Formula; Symmetry; System; Method; Remark; Result
PbTe (lead monotelluride); P6_3/mmc; (0001)-plane biaxial strain: -1.5%; PBE; -; lowest optical phonon at the zone centre (negative if imaginary) -28.31 cm⁻¹
ordered Si0.5Ge0.25Sn0.25; P-4m2; (001)-plane biaxial strain: +2.4%; PBE; -; lowest optical phonon at the zone centre (negative if imaginary) 81.84 cm⁻¹
As7Ga4In3; R3m; -; PET-OMAD-S (machine-learned potential); -; lowest optical phonon at the zone centre (negative if imaginary) 26.50 cm⁻¹
ordered GaTe0.5Se0.5; P-6m2; P = 2 GPa; r2SCAN+D3(BJ); -; lowest optical phonon at the zone centre (negative if imaginary) 26.56 cm⁻¹
ordered TaSi0.5Ge0.5; Pmm2; under uniaxial strain of +0.5% in the [010] direction; PET-OMAD-S (machine-learned potential); -; lowest optical phonon at the zone centre (negative if imaginary) 123.3 cm⁻¹
Hf2In2O7; C2/m; -; SevenNet-l3i5 (machine-learned potential); -; lowest optical phonon at the zone centre (negative if imaginary) 44.14 cm⁻¹
Hf2NbSc; Pmm2; -; MACE-MPA-0 (machine-learned potential); -; lowest optical phonon at the zone centre (negative if imaginary) 37.34 cm⁻¹
BO4Ta; I4_1/amd; -; r2SCAN+D3(BJ); -; "lowest optical phonon at the zone centre (negative if imaginary) 157.4 cm⁻¹; mean electronic relative permittivity 4.775; long-wavelength refractive index (mean over directions) 2.185; birefringence (extraordinary less ordinary index) 0.003"
BaPbTiO4; I4mm; -; MACE-MPA-0 (machine-learned potential); -; lowest optical phonon at the zone centre (negative if imaginary) -112.1 cm⁻¹
CuPt-ordered InP0.5As0.5; -; under uniaxial strain of -0.5% in the [0001] direction; PET-OMAD-S (machine-learned potential); -; lowest optical phonon at the zone centre (negative if imaginary) 46.60 cm⁻¹
Ge4SiTi3; P-43m; -; PET-OMat-S (machine-learned potential); -; lowest optical phonon at the zone centre (negative if imaginary) -53.31 cm⁻¹
C3GeTa4; P-43m; under uniaxial strain of +1.5% in the [001] direction; r2SCAN; -; lowest optical phonon at the zone centre (negative if imaginary) 97.48 cm⁻¹
RhCo6Ni5; P3m1; -; PET-OMat-S (machine-learned potential); -; lowest optical phonon at the zone centre (negative if imaginary) 36.83 cm⁻¹
Al2Ru; I4/mmm; under uniaxial strain of -1% in the [100] direction; PBE; -; lowest optical phonon at the zone centre (negative if imaginary) 245.9 cm⁻¹
ScGaN2; P4/mmm; -; PBEsol; -; lowest optical phonon at the zone centre (negative if imaginary) 103.5 cm⁻¹
hexagonal-diamond germanium; P6_3/mmc; (0001)-plane biaxial strain: +1.2%; PBE; -; lowest optical phonon at the zone centre (negative if imaginary) 52.76 cm⁻¹
SrCaS2; R-3m; -; PBE; -; lowest optical phonon at the zone centre (negative if imaginary) 123.7 cm⁻¹
Cu4GeO8Si; P3m1; -; SevenNet-l3i5 (machine-learned potential); -; lowest optical phonon at the zone centre (negative if imaginary) -141.6 cm⁻¹
GeSi5; P2/m; at 2 GPa; PBEsol; -; lowest optical phonon at the zone centre (negative if imaginary) 75.25 cm⁻¹
GaAs (gallium monoarsenide); R-3m; -; r2SCAN; -; lowest optical phonon at the zone centre (negative if imaginary) 52.33 cm⁻¹
LiNbO3-type magnesium metasilicate; -; -; rigid-ion Morse (force field); -; lowest optical phonon at the zone centre (negative if imaginary) 199.9 cm⁻¹
HgZnSeTe; P3m1; -1.5% biaxial strain in the (11-20) plane; PET-OMat-S (machine-learned potential); -; lowest optical phonon at the zone centre (negative if imaginary) 25.60 cm⁻¹
Cs2SiF6; Fm-3m; -; PBE; doubtful; lowest optical phonon at the zone centre (negative if imaginary) 56.78 cm⁻¹
NiCl2 (nickelous chloride); -; 2D sheet; PET-OMat-S (machine-learned potential); -; lowest optical phonon at the zone centre (negative if imaginary) 158.7 cm⁻¹